{"formula": "KVO(SO₄)₂", "sg": "P2₁2₁2₁", "xc": "DD-r2SCANH", "theoretical bandgap energy [eV]": 5.0}
{"formula": "B₃O₄F", "sg": "Cmc2₁", "xc": "r2SCAN+rVV10", "theoretical smallest valence-to-conduction band separation at the same k-point [eV]": 7.64}
{"formula": "VMoO5", "sg": "Ama2", "xc": "r2SCAN meta-GGA", "magnetization M [Bohr magnetons per atom]": 0.0}
{"formula": "PmNiO₃", "sg": "Pnma", "xc": "r2SCAN+U", "remark": "4f moments left out", "largest local moment [Bohr magnetons]": 1.44, "μ_0M_s [T]": 0.21, "E(lowest non-FM order) − E(FM) [meV per magnetic atom]": 36}
{"formula": "Li₄Sc₂MgB₂", "sg": "P-6m2", "xc": "r2SCAN meta-GGA", "ΔH_f [eV atom⁻¹]": -0.3}
{"formula": "MgMnIrSn", "sg": "F-43m", "xc": "r2SCAN meta-GGA", "magnetization M [Bohr magnetons per atom]": 1.0}
{"formula": "Ti₃N₄", "sg": "C2/m", "xc": "r2SCAN meta-GGA", "density ρ [g/cc]": 4.43}
{"formula": "Hg₃(AsO₄)I", "sg": "Pc", "xc": "an optimally tuned hybrid (PBE-based, with a spin-orbit correction)", "theoretical direct–fundamental bandgap difference (optimally tuned hybrid functional) [eV]": 0.08}
{"formula": "ordered TlHg₀.₅Zn₀.₅F₃", "sg": "R-3", "xc": "r2SCAN meta-GGA", "volume [Å³ per atom]": 16}
{"formula": "Heusler Ni₂NbGa", "sg": "Fm-3m", "xc": "DFT (PBE)", "density ρ [g/cc]": 8.66, "energy above the lowest-energy combination of other phases [meV atom⁻¹]": 5, "atomisation energy per atom [eV atom⁻¹]": 5.13, "N(E_F) [per eV per atom]": 0.58}
{"formula": "Ca2RhH5", "sg": "I4mm", "xc": "r2SCAN meta-GGA", "density ρ [g/cc]": 3.35, "energy above the lowest-energy combination of other phases [meV atom⁻¹]": -10, "atomisation energy per atom [eV atom⁻¹]": 3.34, "observed": "Ca2RhH5 (fluorite-type metal lattice, Fm-3m): density 3.4 g/cm³"}
{"formula": "AgZn₂AlTe₄", "sg": "I-42m", "xc": "HSE06 hybrid DFT", "theoretical bandgap energy [eV]": 2.0}
{"formula": "La₆NiCdSn", "sg": "Immm", "xc": "r2SCAN meta-GGA", "density ρ [g/cc]": 6.58, "energy above the lowest-energy combination of other phases [meV atom⁻¹]": 77, "atomisation energy per atom [eV atom⁻¹]": 3.96, "N(E_F) [per eV per atom]": 1.08}
{"formula": "MgMnN2", "sg": "R-3m", "xc": "r2SCAN meta-GGA", "volume [Å³ per atom]": 9}
{"formula": "Tl3(NO3)Br2", "sg": "Amm2", "xc": "r2SCAN+rVV10", "magnetization M [Bohr magnetons per atom]": 0.0}
{"formula": "Ti3Mo2C5", "sg": "R-3m", "xc": "DFT (PBE)", "shear modulus [GPa]": 204, "modulus of elasticity in tension [GPa]": 495}
{"formula": "Rb₃P", "sg": "P6₃/mmc", "xc": "r2SCAN meta-GGA", "magnetization M [Bohr magnetons per atom]": 0.0}
{"formula": "Cs₃Pb₃Bi", "sg": "P-1", "xc": "r2SCAN meta-GGA", "theoretical bandgap energy [eV]": 1.0}
{"formula": "FeNiSb₂", "sg": "P-3m1", "xc": "r2SCAN+rVV10", "density ρ [g/cc]": 8.32, "energy above the lowest-energy combination of other phases [meV atom⁻¹]": 96, "atomisation energy per atom [eV atom⁻¹]": 3.92, "N(E_F) [per eV per atom]": 0.62}
{"formula": "LiPt₂", "sg": "Fd-3m", "xc": "r2SCAN meta-GGA", "density ρ [g/cc]": 13.14, "energy above the lowest-energy combination of other phases [meV atom⁻¹]": 74, "atomisation energy per atom [eV atom⁻¹]": 4.78, "N(E_F) [per eV per atom]": 0.35}
{"formula": "Cs₂LiMnO₄", "sg": "Cmc2₁", "xc": "r2SCAN+U", "density ρ [g/cc]": 4.39, "energy above the lowest-energy combination of other phases [meV atom⁻¹]": -3}
{"formula": "quartz-type BPO4", "sg": "P3121", "xc": "HSE06 hybrid DFT", "theoretical bandgap energy [eV]": 9.3}
{"formula": "Li3NiO3", "sg": "P42/mnm", "xc": "r2SCAN meta-GGA", "ΔH_f [eV atom⁻¹]": -1.7}
{"formula": "Ba₂SrSnN", "sg": "R-3m", "xc": "r2SCAN+rVV10", "volume [Å³ per atom]": 32}